Simulation summary

crystal & symmetry & system & theory & remark & result \\
\hline
InAl$_{2}$GaCo$_{3}$ & C2/m, no. 12 & - & r2SCAN & - & mean density of states in a window of roughly ±0.4 eV centred on E$_{F}$ 0.420 states/eV per atom; spin polarisation near the Fermi level 16.45 %; maximum atom-resolved spin moment 0.462 μB \\
orthorhombic CuLa$_{2}$O$_{4}$ & - & Ba substituting for La, substituted fraction x = 1/8 & PBEsol & - & mean density of states in a window of roughly ±0.4 eV centred on E$_{F}$ 0.196 states/eV per atom \\
Th3P4-type La$_{3}$Se$_{4}$ & - & P substituting for Se, P doping level: 12.5% & LDA & - & mean density of states in a window of roughly ±0.4 eV centred on E$_{F}$ 0.570 states/eV per atom \\
Ta2MoCo8Ni & P3m1 & neutral Co vacancy (next to 12 Co, 3 Mo and 1 Ta), 36-atom cell & r2SCAN & - & mean density of states in a window of roughly ±0.4 eV centred on E$_{F}$ 1.067 states/eV per atom; spin polarisation near the Fermi level -18.54 %; net μ$_{spin}$ per cell 39.53 μB; maximum atom-resolved spin moment 1.800 μB \\
AlInTe$_{3}$ & R3m, no. 160 & Pb substituting for Al, substituted fraction x = 1/7 & HSE12 & doubtful: the result may have an error that comes from the set-up or the analysis & mean density of states in a window of roughly ±0.4 eV centred on E$_{F}$ 0.263 states/eV per atom \\
SnAu$_{2}$Ba$_{2}$As & P$\bar{6}$m2, no. 187 & neutral Au-site vacancy (next to 3 As), 24-atom supercell & r2SCAN & - & mean density of states in a window of roughly ±0.4 eV centred on E$_{F}$ 0.536 states/eV per atom \\
TaTi$_{3}$N & Pm$\bar{3}$m, no. 221 & C substituting for N, substituted fraction x = 1/8 & AM05 & - & mean density of states in a window of roughly ±0.4 eV centred on E$_{F}$ 0.701 states/eV per atom \\
Sn$_{2}$AuPd$_{9}$ & P4/mmm, no. 123 & neutral Au antisite on the Sn site, 24-atom supercell & PBEsol & - & mean density of states in a window of roughly ±0.4 eV centred on E$_{F}$ 0.864 states/eV per atom \\